How well do first-principles methods describe rhombohedral SmOF?

Lattice constant a: calculated: PBEsol 3.872 Å | lab: 3.907 Å (rhombohedral, hexagonal axes)
Lattice constant c: calculated: PBEsol 19.24 Å | lab: 19.45 Å (rhombohedral, hexagonal axes); 19.451 Å (rhombohedral)